Computed values

When Ba2CeRuO6 in Fm-3m is calculated with HSE, the heat of formation is -2.59 eV per atom. We ran GGA-PBEsol on Cd2Al in Cmmm and found that its electronic DOS in a window of about ±0.2 eV centered on the Fermi energy is 0.326 states/eV per atom.